DFT results

## amorphous oxide of Ga and Zn in the atomic ratio 1:2, O atom (bonded to 4 Zn; 3.95 Å from the defect) at an O vacancy (charge 0; the missing O was bonded to 1 Ga and 3 Zn; nearest metals Ga at 1.4 Å, Zn at 2.0 Å, Zn at 2.4 Å, Zn at 2.5 Å and Ga at 3.4 Å)
DFT-r2SCAN results
remark: such values missed their lab check; a learned potential made the glass; includes a lasting rearrangement of the glass
NQCC C_Q for ¹⁷O: -2.07 MHz
asymmetry parameter η of the electric field gradient tensor: 0.20

## amorphous In-Ga-Zn oxide (In:Ga:Zn = 1:4:1), O atom (bonded to 1 In, 2 Ga and 1 Zn; 3.37 Å from the defect) at an O vacancy (charge +2; the missing O was bonded to 3 In and 1 Ga; nearest metals In at 2.4 Å, In at 2.5 Å, In at 2.5 Å, Ga at 2.5 Å and Ga at 3.2 Å)
LAK on r2SCAN geometries results
remark: such values missed their lab check; a learned potential made the glass; includes a lasting rearrangement of the glass
NQCC C_Q for ¹⁷O: 4.04 MHz

## amorphous oxide of In and Ga in the atomic ratio 1:1, O atom (bonded to 2 In and 2 Ga; 3.42 Å from the defect) at an O vacancy (charge +2; the missing O was bonded to 3 In and 1 Ga; nearest metals In at 2.0 Å, In at 2.1 Å, Ga at 2.3 Å, In at 2.5 Å and Ga at 3.3 Å)
HSE06 on r2SCAN geometries results
remark: such values missed their lab check; a learned potential made the glass
NQCC C_Q for ¹⁷O: -2.69 MHz

## amorphous oxide of In and Ga in the atomic ratio 2:1, O atom (bonded to 2 In and 1 Ga at 1.86 to 2.14 Å), no defects, quench #8
LAK on r2SCAN geometries results
remark: such values missed their lab check; a learned potential made the glass
NQCC C_Q for ¹⁷O: 4.98 MHz

## amorphous oxide of In and Ga in the atomic ratio 3:1, O atom (bonded to 2 In and 1 Ga; 3.18 Å from the defect) at interstitial H (charge +1; as a hydroxyl; nearest metals In at 2.4 Å, In at 2.6 Å, Ga at 2.8 Å, In at 2.8 Å and In at 3.0 Å)
DFT-r2SCAN results
remark: such values missed their lab check; a learned potential made the glass; includes a lasting rearrangement of the glass
NQCC C_Q for ¹⁷O: 4.15 MHz
asymmetry parameter η of the electric field gradient tensor: 0.40

## Ga2O3 in the amorphous phase, O atom (bonded to 3 Ga; 2.83 Å from the defect) at an O vacancy (charge 0; the missing O was bonded to 3 Ga; nearest metals Ga at 1.4 Å, Ga at 1.7 Å, Ga at 2.5 Å, Ga at 3.3 Å and Ga at 3.4 Å)
HSE06 on r2SCAN geometries results
remark: such values missed their lab check; a learned potential made the glass
NQCC C_Q for ¹⁷O: 6.82 MHz

## amorphous In-Ga-Zn oxide (In:Ga:Zn = 5:1:6), O atom (bonded to 1 In, 1 Ga and 1 Zn; 3.77 Å from the defect) at an O vacancy (charge 0; the missing O was bonded to 2 In and 2 Zn; nearest metals In at 1.8 Å, In at 1.9 Å, Zn at 2.0 Å, Zn at 2.6 Å and Ga at 3.7 Å)
DFT-r2SCAN results
remark: such values missed their lab check; a learned potential made the glass
NQCC C_Q for ¹⁷O: 3.79 MHz
asymmetry parameter η of the electric field gradient tensor: 0.60

## amorphous oxide with a metal composition of In:Ga:Zn = 5:1:3, O atom (bonded to 3 In and 1 Zn at 1.94 to 2.57 Å), no defects, quench #5
LAK on r2SCAN geometries results
remark: such values missed their lab check; a learned potential made the glass; the sign means little, as η is near 1
NQCC C_Q for ¹⁷O: -1.97 MHz

## amorphous oxide of In and Ga in the atomic ratio 1:2, O atom (bonded to 3 Ga; 2.71 Å from the defect) at interstitial H (charge -1; as H on metal; nearest metals Ga at 1.6 Å, In at 2.5 Å, Ga at 2.7 Å, Ga at 2.8 Å and In at 3.5 Å)
HSE06 on r2SCAN geometries results
remark: such values missed their lab check; a learned potential made the glass; usually not the lowest form at this charge; includes a lasting rearrangement of the glass
NQCC C_Q for ¹⁷O: 5.32 MHz

## amorphous In-Zn oxide (In:Zn = 1:2), O atom (bonded to 3 In; 3.68 Å from the defect) at interstitial H (charge +1; as a hydroxyl; nearest metals Zn at 2.5 Å, Zn at 2.5 Å, Zn at 2.7 Å, Zn at 2.7 Å and In at 2.8 Å)
DFT-r2SCAN results
remark: such values missed their lab check; a learned potential made the glass; the sign means little, as η is near 1
NQCC C_Q for ¹⁷O: -5.57 MHz
asymmetry parameter η of the electric field gradient tensor: 0.91

## amorphous oxide with a metal composition of In:Ga:Zn = 3:2:1, O atom (bonded to 3 In and 1 Zn; 3.43 Å from the defect) at an O vacancy (charge 0; the missing O was bonded to 4 In; nearest metals In at 1.7 Å, In at 2.1 Å, In at 2.1 Å, In at 2.3 Å and Ga at 3.3 Å)
LAK on r2SCAN geometries results
remark: such values missed their lab check; a learned potential made the glass
NQCC C_Q for ¹⁷O: 1.12 MHz

## InGaZnO4 in the amorphous phase, O atom (bonded to 2 In, 1 Ga and 1 Zn; 3.42 Å from the defect) at an O vacancy with one H 3.4 Å away (charge -1; as H on metal; the missing O was bonded to 3 In and 1 Ga; the metals nearest to the vacant site are Ga at 1.5 Å, Zn at 1.9 Å, Ga at 2.2 Å, Zn at 3.2 Å and Ga at 3.3 Å)
LAK on r2SCAN geometries results
remark: such values missed their lab check; a learned potential made the glass; metals trap two of the electrons, and in HSE06 such forms are almost never as stable as charge +1; the sign means little, as η is near 1
NQCC C_Q for ¹⁷O: -2.10 MHz

## amorphous oxide of Ga and Zn in the atomic ratio 2:1, O atom (bonded to 2 Ga and 1 Zn at 1.85 to 1.90 Å) (the higher in coupling of 2 such), no defects, quench #3
LAK on r2SCAN geometries results
remark: such values missed their lab check; a learned potential made the glass
NQCC C_Q for ¹⁷O: 5.30 MHz

## In2O3 in the amorphous phase, O atom (bonded to 3 In; 1.78 Å from the defect) at interstitial H (charge +1; as a hydroxyl; nearest metals In at 2.4 Å, In at 2.7 Å, In at 2.8 Å, In at 2.9 Å and In at 3.7 Å)
DFT-r2SCAN results
remark: such values missed their lab check; a learned potential made the glass; the sign means little, as η is near 1
NQCC C_Q for ¹⁷O: 3.38 MHz
asymmetry parameter η of the electric field gradient tensor: 0.96

## amorphous oxide with a metal composition of In:Ga:Zn = 1:1:2, O atom (bonded to 1 In and 3 Zn; 3.83 Å from the defect) at interstitial H (charge -1; as a hydroxyl; nearest metals Zn at 2.5 Å, Zn at 2.6 Å, Ga at 2.7 Å, In at 2.9 Å and Zn at 3.0 Å)
LAK on r2SCAN geometries results
remark: such values missed their lab check; a learned potential made the glass; metals trap two of the electrons, and in HSE06 such forms are almost never as stable as charge +1; includes a lasting rearrangement of the glass
NQCC C_Q for ¹⁷O: 2.08 MHz

## amorphous In-Ga-Zn oxide (In:Ga:Zn = 2:1:3), O atom (bonded to 1 In, 1 Ga and 1 Zn; 2.98 Å from the defect) (the lower in coupling of 2 such) at an O vacancy (charge 0; the missing O was bonded to 3 In and 1 Zn; nearest metals Zn at 1.9 Å, In at 1.9 Å, In at 2.1 Å, In at 2.3 Å and Ga at 3.3 Å)
DFT-r2SCAN results
remark: such values missed their lab check; a learned potential made the glass
NQCC C_Q for ¹⁷O: 4.87 MHz
asymmetry parameter η of the electric field gradient tensor: 0.49

## amorphous oxide with a metal composition of In:Ga:Zn = 2:1:2, O atom (bonded to 1 In, 1 Ga and 2 Zn; 3.94 Å from the defect) at interstitial H (charge -1; as a hydroxyl; nearest metals Zn at 2.5 Å, In at 2.7 Å, In at 2.8 Å, In at 3.0 Å and Zn at 3.1 Å)
LAK on r2SCAN geometries results
remark: such values missed their lab check; a learned potential made the glass; metals trap two of the electrons, and in HSE06 such forms are almost never as stable as charge +1; includes a lasting rearrangement of the glass
NQCC C_Q for ¹⁷O: 1.51 MHz

## amorphous oxide of Ga and Zn in the atomic ratio 5:1, O atom (bonded to 2 Ga and 1 Zn at 1.84 to 2.06 Å), no defects, quench #3
r2SCAN with semicore states results
remark: such values missed their lab check; a learned potential made the glass
NQCC C_Q for ¹⁷O: 5.11 MHz

## amorphous oxide of In and Zn in the atomic ratio 1:3, O atom (bonded to 2 In and 1 Zn; to 2 In and 2 Zn without the defect; 3.33 Å from the defect) at interstitial H (charge +1; as a hydroxyl; nearest metals Zn at 2.4 Å, In at 2.5 Å, Zn at 2.5 Å, In at 2.6 Å and Zn at 3.0 Å)
DFT-r2SCAN results
remark: such values missed their lab check; a learned potential made the glass
NQCC C_Q for ¹⁷O: 2.78 MHz
asymmetry parameter η of the electric field gradient tensor: 0.68

## amorphous oxide with a metal composition of In:Ga:Zn = 3:1:2, O atom (bonded to 3 In and 1 Zn; to 2 In and 2 Zn without the defect; 2.77 Å from the defect) at interstitial H (charge -1; as H on metal; nearest metals Zn at 1.6 Å, Zn at 1.8 Å, Zn at 3.0 Å, Zn at 3.6 Å and Ga at 3.7 Å)
HSE06 on r2SCAN geometries results
remark: such values missed their lab check; a learned potential made the glass; usually not the lowest form at this charge; includes a lasting rearrangement of the glass; the sign means little, as η is near 1
NQCC C_Q for ¹⁷O: 1.76 MHz

## amorphous oxide of In and Ga in the atomic ratio 1:5, O atom (bonded to 1 In and 2 Ga; 2.79 Å from the defect) at interstitial H (charge -1; as a hydroxyl; nearest metals Ga at 2.4 Å, In at 2.6 Å, Ga at 2.6 Å, Ga at 2.9 Å and In at 3.2 Å)
HSE06 on r2SCAN geometries results
remark: such values missed their lab check; a learned potential made the glass; metals trap two of the electrons, and in HSE06 such forms are almost never as stable as charge +1; includes a lasting rearrangement of the glass
NQCC C_Q for ¹⁷O: 5.55 MHz

## amorphous oxide of In and Zn in the atomic ratio 5:1, O atom (neighbours In at 2.09 Å (which has 5 O), In at 2.12 Å (5 O), In at 2.24 Å (6 O), In at 2.50 Å (5 O); 2.54 Å from the defect) at interstitial H (charge -1; as H on metal; nearest metals In at 1.8 Å, In at 2.2 Å, In at 2.8 Å, In at 3.0 Å and In at 3.3 Å)
DFT-r2SCAN results
remark: such values missed their lab check; a learned potential made the glass; the structure isn't a minimum in HSE06; usually not the lowest form at this charge; the sign means little, as η is near 1
NQCC C_Q for ¹⁷O: -3.42 MHz
asymmetry parameter η of the electric field gradient tensor: 0.95

## amorphous oxide of Ga and Zn in the atomic ratio 1:5, O atom (bonded to 4 Zn at 1.95 to 2.02 Å) (the higher in coupling of 2 such), no defects, quench #3
r2SCAN with semicore states results
remark: such values missed their lab check; a learned potential made the glass
NQCC C_Q for ¹⁷O: 2.14 MHz

## amorphous oxide with a metal composition of In:Ga:Zn = 1:1:4, O atom (bonded to 2 Ga and 1 Zn at 1.84 to 2.00 Å), no defects, quench #5
r2SCAN with semicore states results
remark: such values missed their lab check; a learned potential made the glass
NQCC C_Q for ¹⁷O: 4.42 MHz